Calculated properties

DD-PBE0 on HSE06 geometries gives Si on C's site next to vanadium (V, which isn't a vacancy) on Si's site in 4H-SiC (P63mc) (4H polytype, charge -1, spin 1, on the quasi-cubic site of C and the quasi-cubic site of Si, about C3v symmetry, nucleus: Si with 4 C at 1.83 to 1.94 Å and 1 V at 2.64 Å, 2.64 Å from the atom with the most spin, mean of 3 alike) (remark: the isotropic part lacks core polarization) an isotropic HFCC of ²⁹Si of -9.55 MHz and an anisotropic part b of the silicon-29 hyperfine interaction (where A∥ = a + 2b) of -0.37 MHz. DFT-HSE06 gives Au on Si's site next to interstitial Li in diamond cubic Si (Fd-3m) (charge 0, spin 1, about C3v symmetry, nucleus: Si with 4 Si at 2.33 to 2.36 Å, 3.8 Å from the atom with the most spin, mean of 3 alike) (remark: the ground state is unsure; the isotropic part lacks core polarization) an isotropic HFCC of ²⁹Si of -7.66 MHz and an anisotropic part b of the silicon-29 hyperfine interaction (where A∥ = a + 2b) of -1.70 MHz.